Calculated properties

Formula & Space group & Case & Functional & Remark & Result \\
\hline
a-SiO2, surface OH number density = 4.1 per nm² & - & etch step (*O)2SiF2 + HF(g) + NH3(g) → (*O)SiF3 + *OH + NH3(g) (HF breaking the Si-O back bond, with NH3 as the proton's relay; once the site has reacted with 1 HF), bonded neighbors of one Si in the initial state: F (1.57 Å), F (1.57 Å), O (1.61 Å), O (1.61 Å), lateral cell area 1.45 nm² & RPBE//r2SCAN+rVV10 & not checked against measurements; a proton is already shared or passed in the adsorbed state; one patch of a glass that a learned potential made; one site of one small amorphous model; the surface is metastable, as it has a lower form & total adsorption energy of both molecules before reaction, negative if bound -0.92 eV \\
amorphous In-Ga mixed oxide with a molar In-to-Ga ratio of 2:1 & - & O atom (bonded to 4 In; 3.48 Å from the defect) at interstitial H (charge -1; as H on metal; nearest metals In at 1.8 Å, In at 1.9 Å, In at 2.9 Å, In at 3.0 Å and Ga at 3.7 Å) & HSE06 on r2SCAN geometries & such values missed their lab check; a learned potential made the glass; usually not the lowest form at this charge & ¹⁷O QCC (C_Q) 1.70 MHz \\
Nb_2 cluster on the clean α-Al2O3(0001) surface & - & unreacted with the surface & rev-vdW-DF2 & the same calculation in r2SCAN+rVV10 missed its lab check & flat-lying to heaped or upright conversion energy 0.44 eV \\
A-lanthanum(III) oxide & - & C dopant on an O site, total spin moment of 0 μB in the +6 charge state and 1 μB in the +5 charge state, with a metastable structure in the +5 charge state & r2SCAN & it has rearranged away from the named sites; one charge is never the lowest (negative U); an unsure charge correction; one vibration describes it poorly; from an extrapolated curve; such barriers missed their lab check, and real ones can be far lower & classical thermal barrier for electron capture from the 1D configuration-coordinate model, starting charge state +6 0.29 eV \\
an N vacancy with added F near the interface of SiO2 on GaN(1-100) & - & 0.5 Å into the GaN from interface 1 & HSE06 & one site in one model; not checked against measurements & F removal energy referenced to the free atom at E_F = E_v + E_g of GaN (positive if bound) 4.98 eV \\
amorphous In-Zn mixed oxide with a molar In-to-Zn ratio of 2:1 & - & O atom (neighbours Zn at 1.90 Å (which has 4 O), In at 2.07 Å (4 O), In at 2.10 Å (6 O); 3.11 Å from the defect) at an O vacancy holding two H (charge 0; as two H on metals; the missing O was bonded to 3 In and 1 Zn; nearest metals In at 2.0 Å, In at 2.1 Å, In at 2.4 Å, Zn at 2.7 Å and In at 3.3 Å) & HSE06 ΔSCF on r2SCAN geometries & not checked against measurements; a learned potential made the glass & ΔBE(O 1s) relative to the O mean in the defect-free film -0.35 eV \\
pristine TiN (100) facet & - & Co atom (bonded to 3 C and H, and to N of the surface) of intact adsorbed CoCp(CO)2, adsorbed at a surface density of 0.86 × 10¹⁴ per cm² & PBEsol ΔSCF on r2SCAN+rVV10 geometries & its lab check passed, but had no case like this; partly dissociated, with a bond stretched by over 18%; its calibration, in a metal, may not carry over; less sure for a transition metal in a compound & BE(Co 2p3/2) relative to the Fermi edge with single-line experimental calibration 779.29 eV \\
rhenium cluster (n = 3) on a monolayer MoS2 support & - & lowest-energy geometry found, no chemical reaction with the support & rev-vdW-DF2 & the same calculation in r2SCAN+rVV10 missed its lab check; rests on an intact structure that is metastable against reacting with the surface & ΔE per atom relative to bulk metal 3.89 eV; binding energy per atom relative to free atoms (positive = bound) 4.19 eV \\
GaAlSb2 & P-4m2, No. 115 & Zn dopant on an Al site, ordered alloy & HSE06 + a hydrogenic model with r2SCAN's band mass & spin-orbit coupling matters here, and is left out; not checked against measurements & (0/-1) CTL above the VBM 0.02 eV; (0/-1) CTL below the CBM 1.07 eV \\
beta-Ga2O3 & C2/m & Si on Ga's site next to Zn on Ga's site, charge +1, at a 4-fold site of Ga, C1 symmetry, atom: the defect's Si, with 4 O as neighbours & r2SCAN & - & largest principal self-force constant with all other atoms frozen 46.2 eV/Å²; on-site force constant along the intermediate principal axis (all other atoms fixed) 40.2 eV/Å²; on-site IFC (softest axis, other atoms fixed) 37.3 eV/Å² \\
bixbyite In2O3 & Ia-3 & Mo on In's site next to a vacancy of In, on the In site with 6 O neighbours at a mean 2.19 Å and the In site with 6 O neighbours at a mean 2.19 Å, net spin 0 μB at charge +2 and 1 μB at charge +1, in a metastable form at charge +1 & r2SCAN & one charge is never the lowest (negative U); this method missed its lab check & (+2/+1) CTL above the VBM 1.51 eV; (+2/+1) CTL below the CBM 0.16 eV \\
adsorbed niobium cluster of 4 atoms on clean monoclinic HfO2(-111) & - & lowest-energy geometry found, no chemical reaction with the support & r2SCAN+rVV10 & this method missed its lab check & ΔE per atom relative to bulk metal 2.04 eV; binding energy per atom relative to free atoms (positive = bound) 4.72 eV; E_frag (2 + 2 atoms, fragments adsorbed) 2.86 eV \\